First-principles data

tetragonal La<sub>2</sub>Au<sub>3</sub>InGa<sub>4</sub> (space group P-4m2) by DFT (r2SCAN) → shear elastic modulus 39.7 GPa, elastic modulus 104 GPa, Poisson's ratio 0.31, ρ<sub>calc</sub> 9.84 g/cm³, inverse volume compressibility 93.6 GPa, universal anisotropy factor A<sub>U</sub> 0.42
orthorhombic LaYPdZn (space group Amm2) by DFT (r2SCAN) → CIELAB lightness L* 76, CIE a* 5, b* coordinate in CIELAB colour space 4, C* value in CIELAB color space 7
orthorhombic YNiSn<sub>2</sub> (space group Cmcm) by DFT (r2SCAN) → yttrium 4d occupation number per atom 2.1, mean energy of the filled yttrium 4d states measured from the Fermi level -2.44 eV, nickel 3d occupation number per atom 9.0, mean energy of the filled nickel 3d states measured from the Fermi level -2.10 eV, tin 5s occupation number per atom 1.3, mean energy of the filled tin 5s states measured from the Fermi level -8.19 eV
rhombohedral Bi<sub>2</sub>SeS<sub>2</sub> (space group R-3m) by r²SCAN+rVV10 → electron effective mass m<sub>n</sub>* (density of states) 0.54 m₀, effective DOS N<sub>c</sub> (T = 300 K) 9.9e+18 cm^-3, energy of the next conduction band above the lowest one 1.00 eV, m<sub>h</sub>* 0.89 m₀, m*<sub>DOS</sub>,h 1.1 m₀, effective DOS N<sub>v</sub> (T = 300 K) 3.1e+19 cm^-3